Calculated properties

| Crystal | Symmetry | Method | Result | observed |
|---|---|---|---|---|
| α-germanium monoselenide | No. 62 | r²SCAN+rVV10 | crystallographic density Dx 5.32 g/cm³; signed distance to the hull of all other phases (positive above) 31 meV atom⁻¹; atomization energy per atom 3.58 eV/atom | density = 5.52 g/cm³ (orthorhombic), cohesive energy = 642 kJ/mol (heats of formation) |
| manganese silicon nitride | No. 92 | r2SCAN | crystallographic density Dx 4.19 g/cm³; signed distance to the hull of all other phases (positive above) 44 meV atom⁻¹; atomization energy per atom 5.37 eV/atom | MnSiN2 (β-NaFeO2 type, Pna21): density = 4.22 g/cm³ (directly measured, not X-ray) |
| Cl5MnTi | No. 13 | r²SCAN+U | crystallographic density Dx 2.63 g/cm³; signed distance to the hull of all other phases (positive above) 6 meV atom⁻¹ | - |
| Br6MnNaV | No. 5 | r²SCAN+U+rVV10 | crystallographic density Dx 4.07 g/cm³; signed distance to the hull of all other phases (positive above) 18 meV atom⁻¹ | - |
| Li3O9Ti4 | No. 38 | r2SCAN | crystallographic density Dx 3.62 g/cm³; signed distance to the hull of all other phases (positive above) 66 meV atom⁻¹; atomization energy per atom 6.05 eV/atom; density of states at the Fermi level 0.11 per eV per atom | - |
| MnRu2Te | No. 225 | r2SCAN | crystallographic density Dx 10.51 g/cm³; signed distance to the hull of all other phases (positive above) 289 meV atom⁻¹; atomization energy per atom 4.53 eV/atom; density of states at the Fermi level 0.49 per eV per atom | - |
| Cl4PdTl2 | No. 123 | r²SCAN+rVV10 | crystallographic density Dx 5.26 g/cm³; signed distance to the hull of all other phases (positive above) 11 meV atom⁻¹; atomization energy per atom 3.07 eV/atom | - |
| Mn3O7 | No. 2 | r²SCAN+U | crystallographic density Dx 4.06 g/cm³; signed distance to the hull of all other phases (positive above) 273 meV atom⁻¹ | - |